First-principles data

| Formula | Symmetry | System | Functional | Remark | Result |
|---|---|---|---|---|---|
| chalcopyrite CdGeAs2 | I-42d | As vacancy, in the growth that favours it most | r2SCAN+rVV10 with HSE06 band edges | further charges may be stable | formation energy with Fermi level in mid gap 1.65 eV |
| MgZnTe (63.6% Mg) | P6_3mc, hexagonal | chemically disordered alloy | r2SCAN+rVV10 | - | formation energy -0.83 eV/atom |
| Bi2P4O13 (20-1) | C2/c, monoclinic | O termination above O and 2 O | r²SCAN | - | outer atoms move out from slab middle (O) -0.41 Å |
| Fe13Ge3 (110) | Pm-3m, cubic | Fe7Ge termination above Fe6Ge2 and, on the other side, Fe6Ge2 termination above Fe7Ge | r²SCAN | - | mean surface energy 1.95 J/m²; mean tensile surface stress averaged over directions 1.7 N/m |
| AgPtGaO4 | Imma | (001) surface, ending in half a plane of Ga over 2 O | r²SCAN | - | tensile surface stress averaged over directions 0.6 N/m |
| NiSnBr6 | P-31c | - | r2SCAN+U+rVV10 | - | energy above hull 0.0 meV/atom; density 4.81 g/cm³; formation energy with spin-orbit coupling -0.718 eV/atom |
| PbSe3 | P21/m | (001) surface, ending in Se over Pb, from the bulk band edges | r2SCAN+rVV10 | - | electron affinity 4.54 eV |
| Ba3CdTa2O9 | P-3m1 | Ba vacancy, site 2d at 1/3 2/3 0.34 | r2SCAN with HSE06 band edges | further charges may be stable | zero phonon line (electron capture at charge -1) 4.09 eV; relaxation energy (electron capture at charge -1) 1.40 eV; mean phonon energy (electron capture at charge -1) 50 meV; lower bound on the Huang Rhys factor (electron capture at charge -1) 28.2; classical barrier to nonradiative capture (electron capture at charge -1) 1.29 eV; emission peak if radiative (electron capture at charge -1) 2.69 eV |